Simulation summary

HSE06 gives orthorhombic Sn2GeSiO8 (Cmm2) a theoretical Eg (direct) of 3.501 eV.

PBEsol predicts that tetragonal Au4Ag2ZnCd (I4/mmm) ([110] axis strained uniaxially by +1%) has an atomic volume of 16.8 Å³ per atom.

PBEsol predicts that orthorhombic Sc2SnN (Immm) has a theoretical band-gap energy of 0.00 eV.

LDA gives rhombohedral Pb4CdSe2Te3 (R3m) an electron effective mass m* of 0.15 m0.

LDA gives PdSiGe (Pmn21) a theoretical band-gap energy of 0.00 eV.

HSE06 predicts that Al3PAsSb (Cm) (+2.25% shear strain between [010] and [001]) has a theoretical Eg (direct) of 1.467 eV, an energy relative to the unstrained structure of 1.688 meV per atom and a stress in shear of 0.998 GPa.

r2SCAN predicts that orthorhombic VRuPtAu (Pmmm) ((100) in-plane biaxial strain of -1.5%) (remark: doubtful) has a net spin moment of 0.08 μ_B/atom.

r2SCAN predicts that cubic In3Li (Pm-3m) (fixed In3Ga cell) (remark: doubtful: two programs disagree under PBEsol) has a bulk resistivity at room temperature of 12.3 μΩ cm.

HISS gives AgCuF6 (R-3) (+2.4% biaxial strain in the (11-20) plane) an atomic volume of 13.3 Å³ per atom.

r2SCAN predicts that AgCuHgGeSe4 (I-4) (-0.5% biaxial strain in the (100) plane) (remark: without LO-TO splitting) has a highest phonon wavenumber at q = 0 (without LO–TO splitting) of 260 cm^-1.

r²SCAN+rVV10 predicts that rhombohedral Zr2InN (R-3m) has a formation energy of -1.24 eV per atom.

MS-B86bl gives tetragonal SrPdRhGe2 (I-4m2) a formation energy of -0.74 eV per atom.